Calculated properties

Q: What does r2SCAN+D3(BJ)-ATM give for CO2 [P42/mnm, No. 136]?
A: The energy relative to the P6222 structure is 820.4 meV/atom.

Q: What does MACE-MPA-0+D3(BJ) (machine-learned potential) give for α-quartz SiO2?
A: The energy relative to the P6222 structure is -14.20 meV/atom.

Q: What does DFT-PBE give for hexagonal GeO2?
A: The energy relative to the P6222 structure is -73.52 meV/atom.

Q: What does PET-OMAD-S (machine-learned potential) give for MoSi2 [Fm-3m, No. 225]?
A: The energy relative to the P6222 structure is 794.0 meV/atom.

Task: estimate the rSCAN result for tetragonal WSi2 [I4/mmm, No. 139] (remark: doubtful: it includes the strain energy of another functional's geometry).
Answer: energy relative to the P6222 structure -61.28 meV/atom

Task: estimate the DFT (LDA) result for fluorite CdF2 [Fm-3m, No. 225] (remark: doubtful: it includes the strain energy of another functional's geometry).
Answer: energy relative to the P6222 structure -394.5 meV/atom

Task: estimate the DFT-PBE result for SnO2 [P3221, No. 154].
Answer: energy relative to the P6222 structure -71.42 meV/atom

Q: What does LDA (VWN) give for Mg2Ni [Fm-3m, No. 225] (remark: doubtful: it includes the strain energy of another functional's geometry)?
A: The energy relative to the P6222 structure is 239.9 meV/atom.